DFT results

Ni3In (P63/mmc), (10-10) surface, no spin by r²SCAN+rVV10 -> surface energy γ 1.7 J/m²
Nb$_3$Co$_2$NiSi$_3$ (Pnma, No. 62) by r2SCAN meta-GGA -> modulus of rigidity (G) 129 GPa, elastic modulus 325 GPa
Pd$_6$AsS (0 0 1) (Pmc2$_1$, No. 26) by r2SCAN meta-GGA -> molecular H$_2$ adsorption energy (DFT, r2SCAN) -0.44 eV
Ir$_4$GaB$_3$ (Pmmm, No. 47) by r2SCAN meta-GGA -> theoretical density 15.03 g/cc, formation energy ΔE$_{cp}$ relative to the most competing phases 232 meV atom⁻¹, cohesion energy 6.29 eV atom⁻¹, total DOS at the Fermi energy 0.29 per eV per atom
Pt$_4$Cu$_3$Sb (R$\bar{3}$m, No. 166) by r2SCAN meta-GGA -> total magnetic moment per atom 0.0 μ_B/atom
PdP$_2$ (C2/c, No. 15) by HSE06 hybrid DFT -> computed band gap E$_g$ 1.0 eV; vs experiment: band gap 0.65 eV
HgAl4O7 (C2/c) by r2SCAN meta-GGA -> bulk modulus B 136 GPa
YRhO3 (Pnma), Sr on Y's site by r²SCAN, against HSE06's band edges -> dopant acceptor ionization energy E$_A$ − E$_V$ 0.32 eV, deepest defect transition level, from the nearer of the VBM and CBM 0.32 eV
K$_8$Sr$_9$Sn$_7$HCl$_{38}$F (P1, No. 1) by r²SCAN+rVV10 -> total magnetic moment per atom 0.0 μ_B/atom
SrCa$_2$GeI$_2$ (Fddd, No. 70) by r²SCAN+rVV10 -> bulk modulus B 26 GPa
MgBe$_3$Te$_4$ (P6$_3$mc, No. 186) by r²SCAN+rVV10 -> modulus of rigidity (G) 28 GPa, elastic modulus 72 GPa
Ac$_{16}$Ga$_8$AsN$_{23}$ (P2, No. 3) by r²SCAN+rVV10 -> atomic volume 17 A^3/atom
TiNi15Si4 (P4/mmm) by r2SCAN meta-GGA -> theoretical density 8.16 g/cc, formation energy ΔE$_{cp}$ relative to the most competing phases 5 meV atom⁻¹, cohesion energy 5.10 eV atom⁻¹, total DOS at the Fermi energy 0.48 per eV per atom
Cs2KCu44Ag6 (P-3m1) by r2SCAN meta-GGA -> theoretical density 6.99 g/cc, formation energy ΔE$_{cp}$ relative to the most competing phases 37 meV atom⁻¹, cohesion energy 3.56 eV atom⁻¹, total DOS at the Fermi energy 0.33 per eV per atom
ReOsSi$_2$P (Pbcn, No. 60) by r2SCAN meta-GGA -> formation energy from the elements -0.4 eV atom⁻¹
Cu4O3(O2) (P-4m2), (100) surface by DFT (PBEsol) -> surface energy γ 0.7 J/m²
Ag2PbSe3 (Cc) by r2SCAN meta-GGA -> theoretical density 6.34 g/cc, formation energy ΔE$_{cp}$ relative to the most competing phases 111 meV atom⁻¹, cohesion energy 2.88 eV atom⁻¹
Zr$_3$Ni$_2$Si$_3$ (1 3 0) (Cmcm, No. 63), spin polarisation off by r2SCAN meta-GGA -> surface energy γ 2.0 J/m²
Na4SnS4 (P-421c) by r²SCAN+rVV10 -> modulus of rigidity (G) 12 GPa, elastic modulus 32 GPa
Li$_2$CuO$_2$ (0 1 1) (Immm, No. 71) by r²SCAN+U+rVV10 -> surface energy γ 1.5 J/m²
Zr$_3$Fe$_2$Ge$_2$Si (Cmcm, No. 63) by r2SCAN meta-GGA -> atomic volume 17 A^3/atom
Cu$_2$GaS$_3$ (Cc, No. 9) by r2SCAN meta-GGA -> theoretical density 4.45 g/cc, formation energy ΔE$_{cp}$ relative to the most competing phases 12 meV atom⁻¹, cohesion energy 3.82 eV atom⁻¹, total DOS at the Fermi energy 0.58 per eV per atom
Cd$_2$TaNbO$_7$ (Imma, No. 74) by r2SCAN meta-GGA -> modulus of rigidity (G) 90 GPa, elastic modulus 229 GPa
CsLa$_2$SbTe$_2$ (0001) (P$\bar{3}$m1, No. 164) by r²SCAN+rVV10 -> IP 1.6 eV